r2SCAN run on diamond cubic silicon (Fd-3m, cubic), S_Si–Fᵢ complex, charge +1 (remark: such values missed their lab check; one k-point can split like atoms by about 0.3 eV; the frozen core may make Si's shifts 10 to 20% too large) finished: ΔEB(Si 2p) relative to the perfect crystal (initial state, mean of 2 atoms 4.5 Å from the defect centre) = 0.24 eV, Si 2p XPS binding energy shift from the pristine host (initial-state approximation, one atom 4.6 Å away from the defect center) = 0.24 eV
r2SCAN run on 4H-SiC (P63mc), O on C's site next to interstitial H, 4H polytype, charge +1, on the C site with 4 Si at 1.88 to 1.90 Å (remark: such values missed their lab check; the frozen core may make Si's shifts 10 to 20% too large) finished: Si 2p XPS binding energy shift from the pristine host (initial-state approximation, one atom 1.6 Å away from the defect center) = 1.39 eV, Si 2p XPS binding energy shift from the pristine host (initial-state approximation, one atom 2.0 Å away from the defect center) = 0.49 eV, initial-state Si 2p ΔBE referenced to the defect-free host (1 atom, distance to defect center 2.3 Å, algebraic minimum over 2 nonequivalent sites at that distance) = 1.10 eV, initial-state Si 2p core-level shift (CLS, binding-energy scale) from pristine bulk for one atom in the shell 2.3 Å from the defect center, higher in value of the shell's 2 site classes = 1.17 eV, ΔEB(Si 2p) relative to the perfect crystal (initial state, mean of 2 atoms 3.3 Å from the defect centre) = 0.38 eV